Calculated properties

Q: What does rev-vdW-DF2 give for Al(CH3)2 adsorbed on Al-terminated γ-TiAl(110) precovered with 17.5 F per nm² (1.37 nm² cell) (remark: the surface itself rearranges; the layer has a lower arrangement that the search missed; the search may have missed a lower arrangement of the layer; may include a further rebuilding of the surface)?
A: The adsorbate Al–C bond length is 1.94 Å and the adsorbate C–H bond length is 1.10 Å.

Q: What does rev-vdW-DF2 give for Al(CH3)3 adsorbed on Al/Ni-terminated NiAl(110) precovered with 2.4 dmap per nm² (1.64 nm² cell, dmap: 1-dimethylamino-2-propoxide) (remark: the layer has a lower arrangement that the search missed)?
A: The adsorbate Al–C bond length is 1.97 Å.